Calculated properties

rutile-type zirconia in P4_2/mnm, (001) face, 8.2 Å film by DFT (PBE) => electron affinity 2.20 eV; vs measured: ZrO2 (phase not stated): electron affinity 2.07 eV
rhombohedral RuCo3Si4 in R3 by WC => maximum local spin moment 0.214 Bohr magnetons
tetragonal In2AsN in P4/mmm by DFT (PBEsol) (remark: doubtful) => near-Fermi-level density of states (DOS, window half-width ≈ 0.4 eV) 0.384 states/eV per atom
RuPt in Pmn21, (100) surface, 8.2 Å film by optB88-vdW => near-Fermi-level density of states (DOS, window half-width ≈ 0.2 eV) 1.458 states/eV per atom